First-principles data

Within r²SCAN+rVV10, P21/c HfO2 with 6.25% of the cations replaced by Mg and 12.5% by Nb (fully relaxed, single Hf26Nb4Mg2O64 SQS) is found to have a one third of the trace of the static dielectric tensor at fixed strain of 18.7, a lowest principal static κ at fixed strain of 15.3, an intermediate principal static dielectric constant (strain-clamped) of 19.5 and a highest principal static relative permittivity at constant strain of 21.4.
Within r²SCAN ΔSCF on r²SCAN+rVV10 geometries, a surface O atom (bonded to H and Si, and to Nb of the adsorbate; donating an H bond to O; 0.1 Å below the adsorbate-free surface's top heavy atom) beside intact adsorbed NbCl5 on Si(100)-(2×1), with one OH and one H on each dimer, and every OH on the same side of the row (coverage 0.85 per nm²) (remark: its lab check passed, but had no case like this; the surface is metastable, as it has a lower form) is found to have an E_B(O 1s) (adsorbate-free surface E_vac = 0, calibrated to one experimental line) of 537.11 eV.
Cobalt replacing titanium (Co_Ti) in anatase TiO2 (M_tot = 4 μ_B at q = -1, M_tot = 3 μ_B at q = -2) was studied in HISS (remark: this method missed its lab check), where its ε(-2/-1) − E_v equals 2.66 eV and its E_c − ε(-2/-1) equals 1.80 eV.
A Ga atom (bonded to 5 O; 3.45 Å from the defect) at interstitial H (charge +1; as a hydroxyl; nearest metals Zn at 2.5 Å, Ga at 2.7 Å, In at 2.8 Å, Zn at 3.0 Å and Zn at 3.1 Å) in amorphous multicomponent oxide with In, Ga and Zn cations in a mole ratio of 1:3:6 was studied in HSE06 on r²SCAN geometries (remark: such values missed their lab check; a learned potential made the glass), where its ⁷¹Ga quadrupole coupling constant (C_Q) equals -8.0 MHz.
Ge–Si oxidation by HO2⁻(aq) in SiGe modeled as the Ge(SiH3)(OH)F-SiH3 cluster (1 M etchant, 3 extra explicit solvent waters, competing path to the lowest found, oxidation in multiple steps) was studied in PBE0-D3(BJ)/SMD//B3LYP-D4 (remark: this method missed its lab check; rough, as a constrained structure stands in for a saddle; ωB97M-V's barriers for Ge and SiGe are far above those from measured etch rates), where its ΔG‡ at 25 °C (maximum rise in G from the reactants or any prior minimum) equals 38.3 kJ/mol.
Within optB88-vdW//rev-vdW-DF2, the reaction Ru(PhEt)(chd)* → Ru(chd)* + PhEt* on Ru(0001) precovered with 7.5 O per nm² (1.59 nm² cell, PhEt: ethylbenzene, chd: 1,3-cyclohexadiene) (remark: the same calculation in rev-vdW-DF2 missed its lab check on clean surfaces' barriers) is found to have an intrinsic activation energy of the surface step, from the adsorbed reactant of 1.22 eV.
the reaction HiPr-amd* → iPr-amd* + H* on Al/Cu-terminated θ-CuAl2(101) (HiPr-amd: N,N'-diisopropylacetamidine, iPr-amd: N,N'-diisopropylacetamidinate) was studied in harmonic transition-state theory on r²SCAN+rVV10//rev-vdW-DF2 (remark: the same calculation in rev-vdW-DF2 missed its lab check on barriers), where its base-10 logarithm of the forward reaction rate constant in s⁻¹ at 200 °C equals 4.5, its base-10 logarithm of the forward reaction rate constant in s⁻¹ at 300 °C equals 6.0, its base-10 logarithm of the forward reaction rate constant in s⁻¹ at 400 °C equals 7.0, its log10 of the reverse rate constant in s⁻¹ at 300 °C, per site at unit coverages equals 0.7 and its log10 γ at 300 °C, γ = reaction probability per gas-surface collision equals 0.0.
Within hybrid DFT (HSE06), a complex of zirconium replacing hafnium and lanthanum replacing hafnium (Zr_Hf–La_Hf) in m-HfO2 (charge +1, spin 1, about C1 symmetry, nucleus: Hf with 7 O at 2.00 to 2.30 Å, 3.98 Å from the atom with the most spin) (remark: the isotropic part lacks core polarization) is found to have a ¹⁷⁷Hf principal hyperfine coupling constant (smallest in magnitude) of -10.6 MHz, an intermediate-magnitude principal value of the ¹⁷⁷Hf hyperfine tensor of -11.8 MHz and a ¹⁷⁷Hf A-tensor eigenvalue of largest magnitude of -13.0 MHz.
the gas-phase abstraction AlH(CH3)2 + O → AlH(CH2)(CH3) + OH was studied in PBE0-D3(BJ)//ωB97X-D3(BJ) (remark: the same calculation in ωB97M-V missed its lab check on activation energies; the saddle lies below the separated products), where its activation enthalpy ΔH‡ at 298 K for the triplet pathway from isolated reactants equals -118.3 kJ/mol.
Within DD-PBE0 on HSE06 geometries, a complex of a magnesium-site vacancy and sodium replacing magnesium (V_Mg–Na_Mg) in MgO (charge 0, spin 3/2, about Cs symmetry, nucleus: O with 5 Mg at 2.13 to 2.22 Å, 2.9 Å from the atom with the most spin) is found to have a ¹⁷O Fermi contact term of -17.1 MHz, an axial component of the ¹⁷O hyperfine tensor, (A∥ − A_iso)/2 of -41.1 MHz, a ¹⁷O quadrupole coupling constant of -15.7 MHz and a N↑ − N↓ in the atom's Voronoi cell of 0.836 electrons.
Within PBEsol ΔSCF on r²SCAN+rVV10 geometries, a Sn atom (in C6H18N3Sn; bonded to 3 N, and to Ni of the surface) of reacted Sn(NMe2)4 (split into C6H18N3Sn (on Ni and Si) and C2H6N (on Si)) on clean NiSi(010) (Pnma setting, b the shortest axis) (at a coverage of 0.44/nm²) (remark: its lab check passed, but had no case like this; the thin slab distorts; the surface is metastable, as it has a lower form; its calibration, in a metal, may not carry over; other products may be lower) is found to have a Sn 3d5/2 BE (vs. E_F, one-point calibration to experiment) of 485.94 eV.
the reaction Si3H8* → SiH3SiH2* + SiH3* on Si-terminated NiSi2(111) precovered with 5.2 CH2CHCH2 per nm² (surface cell area 1.15 nm²) was studied in harmonic transition-state theory on r²SCAN+rVV10//rev-vdW-DF2 (remark: the same calculation in rev-vdW-DF2 missed its lab check on clean surfaces' barriers; the surface itself rearranges; the layer has a lower arrangement that the search missed; the search may have missed a lower arrangement of the layer; no saddle, and the path may rise further), where its base-10 logarithm of the forward reaction rate constant in s⁻¹ at 200 °C equals -15.6, its base-10 logarithm of the forward reaction rate constant in s⁻¹ at 300 °C equals -10.3 and its base-10 logarithm of the forward reaction rate constant in s⁻¹ at 400 °C equals -6.6.
gaseous Co(tBu-dad) (name: (1,4-di-tert-butyl-1,4-diazabutadiene)cobalt) was studied in binary-encounter-Bethe (BEB) theory on G0W0 levels//ωB97X-D3(BJ) (remark: not checked against measurements; a ground state's spin is unsure), where its peak total electron-impact ionisation cross-section equals 39.2 Å² and its electron energy at which the ionization cross section peaks equals 76 eV.
P21/c Hf0.5Zr0.5O2 with 3.12% of the cations replaced by Al and 3.12% by P (fully relaxed, single Hf15Zr15AlPO64 SQS) was studied in DFT (LDA) (remark: not checked against measurements), where its mean high-frequency relative permittivity equals 5.01.
Within rev-vdW-DF2, the reaction RuO4* → RuO3* + O* on Ru/Si-terminated CsCl-type RuSi(110) precovered with 14.4 Si per nm² (0.97 nm² cell) (remark: this method missed its lab check on clean surfaces' barriers; the surface itself rearranges; the barrier may be far too high, as the top wasn't joined to the reactant; no saddle, as the path falls straight to the products; further bonds break past the saddle) is found to have an E_max(proposed path) − E(gas-phase reactant) of -7.42 eV.
Within LAK on r²SCAN geometries, an O atom (bonded to 1 Ga and 2 Zn; 3.16 Å from the defect) at an O vacancy holding one H (charge +1; as H on metal; the missing O was bonded to 2 In and 1 Zn; nearest metals In at 2.0 Å, Zn at 2.1 Å, In at 2.1 Å, Zn at 2.9 Å and Ga at 3.6 Å) in amorphous multicomponent oxide with In, Ga and Zn cations in a mole ratio of 2:1:2 (remark: such values missed their lab check; a learned potential made the glass) is found to have a ¹⁷O QCC (C_Q) of 3.83 MHz.
the reaction (CH3)2NNH2* → N(CH3)2* + NH2* on Mo(110) precovered with 1.7 PhEt per nm² (1.75 nm² cell, PhEt: ethylbenzene) was studied in rev-vdW-DF2 (remark: this method missed its lab check on clean surfaces' barriers; the search may have missed a lower arrangement of the layer), where its intrinsic activation energy of the surface step, from the adsorbed reactant equals 0.40 eV.
The band of the bend of GeH bonded to three Si (2 modes per cell) at the reacting site before the step O-H* + SiMe3(NMe2) → O-SiMe3* + HNMe2 on Si0.5Ge0.5(100), with OH on each dimer's Si and H on its Ge, on alternate sides of the row (1.2 nm² cell) was studied in rev-vdW-DF2 (remark: not checked against measurements; one random arrangement of the alloy), where its infrared intensity I_⊥ (per cell, field perpendicular to the surface plane) equals 1.1 km/mol.
Al(dmap)(CH3)2 adsorbed on Al-terminated Ni2Al3(10-11) (dmap: 1-dimethylamino-2-propoxide) was studied in rev-vdW-DF2 (remark: this method missed its lab check), where its adsorption energy (negative values indicate binding) equals -1.58 eV and its formation energy (reference states: Al(s), CH4(g), H2O(g), NH3(g), H2(g)) equals 2.63 eV.
Within DFT (r2SCAN), the 12 O atoms (those within 4 Å of the defect) at an O vacancy (charge +2; the missing O was bonded to 1 Ga and 3 Zn; nearest metals Zn at 1.8 Å, Zn at 2.1 Å, Zn at 2.3 Å, Ga at 2.5 Å and Zn at 3.2 Å) in gallium zinc oxide (amorphous, 1 Ga per 5 Zn) (remark: not checked against measurements; a learned potential made the glass; without the cell's charged background, about 0.2 eV higher per unit of positive charge) is found to have a site-averaged initial-state O 1s CLBE shift relative to the same sites without the defect of 0.21 eV.
a lone W ad-atom on Zn(0001) was studied in DFT-PBEsol (remark: the same calculation in r2SCAN+rVV10 missed its lab check on metal adatoms), where its E_ad, free-atom reference (negative for exothermic adsorption) equals -3.925 eV.
Within PBEsol on r²SCAN geometries, substitutional boron on an tantalum site in a-TaB2 (average over sites) (remark: not checked against measurements; a learned potential made the glass; sites were chosen for an easy hop of the host's atom) is found to have a jump barrier into an adjacent tantalum vacancy of 0.92 eV.
the aqueous conversion of [Ce(C6H6NO6)(H2O)5] (distorted capped square antiprismatic, doublet, ligand bound by 1 amine N and 3 carboxyl O) to [Ce(C6H6NO6)(H2O)4] (dodecahedral, doublet, ligand bound by 1 amine N and 3 carboxyl O) (balanced by liquid water; ligand, in any protonation state: nitrilotriacetate) was studied in PBE0-D3(BJ)/SMD//B3LYP-D4 with no outer waters (remark: not checked against measurements), where its Gibbs energy change under standard-state conditions at 25 °C equals -6.7 kJ/mol.
Within RPBE//rev-vdW-DF2, Ir(acac)(CO)2* → Ir(acac)(CO)* + CO* on Ir(111) (Zn precoverage 15.5 nm⁻²) (1.61 nm² cell, acac: acetylacetonate) is found to have a transition-state energy referenced to the vapour-phase reactant of 1.92 eV.